Q: What does transition-state theory on r2SCAN+rVV10 give for the reaction [C4H9O3P]H* + Hf(NMe2)4 → [C4H9O3P]Hf(NMe2)3* + HNMe2 (Hf(NMe2)4 = tetrakis(dimethylamido)hafnium) at a full inhibitor layer of butylphosphonic acid (bound by BuPO3H2 → PC4H10O3* + ½ H2; 5.4 per nm²) on clean cobalt (0001) surface (cell footprint 1.47 nm², gas pressure set to 10 Pa) (remark: not checked against measurements; a structure isn't fully relaxed; from a constrained structure, not a true saddle; with estimated vibrations)?
A: The kB T² d ln k/dT for the reaction from the adsorbed state at 250 °C is 3.88 eV, the base-10 logarithm of the Arrhenius A factor for reaction from the adsorbed precursor state in s⁻¹ at 250 °C is 9.9, the base-10 logarithm of the unimolecular rate constant from the adsorbed state in s⁻¹ at 250 °C is -27.5 and the log10 of the reaction probability per impingement at T = 250 °C is -42.1.

Task: estimate the transition-state theory on optB88-vdW//r2SCAN+rVV10 result for (cyclopentadienyl)tris(dimethylamido)hafnium adsorbed on a full inhibitor layer of octylphosphonic acid (bound by OctPO3H2 + OH* → PC8H18O3* + H2O; 4.1 per nm²), less one molecule per cell, on non-crystalline SiO2 with 4.1 surface OH groups per square nanometer (cell footprint 1.45 nm², gas pressure set to 10 Pa) (remark: not checked against measurements; one patch of a glass that a learned potential made; the reference layer relaxed to a lower form; the slab has a lower form; with estimated vibrations).
Answer: common logarithm of the fraction of sites occupied by the intact molecule at equilibrium at 250 °C, disregarding reactions -4.8

Q: What does r2SCAN+rVV10 give for tetrakis(dimethylamido)hafnium adsorbed on a full inhibitor layer of 1-hexene (bound by BuCHCH2 → C6H11* + ½ H2; 4.4 per nm²), less one molecule per cell, on bare Ru(0001) (1.57 nm² cell) (remark: not checked against measurements)?
A: The adsorption energy for molecular (undissociated) adsorption, negative if favourable is -1.06 eV.

Q: What does HSE06-D3(BJ)//r2SCAN+rVV10 give for the reaction Ge2H6 → Ge2H5* + H* (with the H going to the surface's O) on non-crystalline HfO2 with 6.7 surface OH groups per square nanometer (A = 1.19 nm² per cell) (remark: not checked against measurements; one patch of a glass that a learned potential made; other bonds change too)?
A: The reaction energy to the adsorbed products relative to the separated reactants (annealed surface) is -0.56 eV.

Q: What does optB88-vdW//r2SCAN+rVV10 give for tetrakis(ethylmethylamido)hafnium adsorbed on bare (100) face of TiC (A = 1.21 nm² per cell) (remark: not checked against measurements; crowded by its periodic images)?
A: The adsorption energy for molecular (undissociated) adsorption, negative if favourable is -2.39 eV.

Task: estimate the r2SCAN+rVV10 result for the reaction MoCl5 → MoCl4* + Cl* at a full inhibitor layer of bis(dimethylamino)dimethylsilane (bound by SiMe2(NMe2)2 → SiC4H12N* + C2H6N*; 1.3 per nm²), less one molecule per cell, on bare C54-TiSi2(001) (1.57 nm² cell) (remark: not checked against measurements; its electronic state is in doubt; the slab has a lower form).
Answer: transition-state energy referenced to the reactants at infinite separation -7.72 eV, energy barrier with respect to the adsorbed state 0.10 eV and inhibitor-induced shift in transition-state energy (inhibited minus uninhibited surface, each at its best site) -0.47 eV

Task: estimate the transition-state theory on rev-vdW-DF2//r2SCAN+rVV10 result for the reaction Mo(CO)6 → Mo(CO)5* + CO* at a full inhibitor layer of 2,2,6,6-tetramethyl-3,5-heptanedione (enol) (bound by Hthd → C11H19O2* + ½ H2; 1.7 per nm²) on bare (100) face of TiN (cell footprint 1.78 nm², gas pressure set to 10 Pa) (remark: not checked against measurements; an unconfirmed saddle; with estimated vibrations).
Answer: log10 of the rate constant of the reverse reaction in s⁻¹ at 250 °C 10.4

Task: estimate the transition-state theory on r2SCAN+rVV10 result for the reaction [C4H9S]* + Co(CO)3(NO) → [C4H9S]Co(CO)2(NO)* + CO at a full inhibitor layer of butanethiol (bound by BuSH → C4H9S* + ½ H2; 6.1 per nm²) on clean copper (111) surface (cell footprint 1.48 nm², gas pressure set to 10 Pa) (remark: not checked against measurements; from a constrained structure, not a true saddle; with estimated vibrations).
Answer: base-10 logarithm of the Arrhenius A factor for reaction from the adsorbed precursor state in s⁻¹ at 250 °C 12.5 and base-10 logarithm of the unimolecular rate constant from the adsorbed state in s⁻¹ at 250 °C -20.9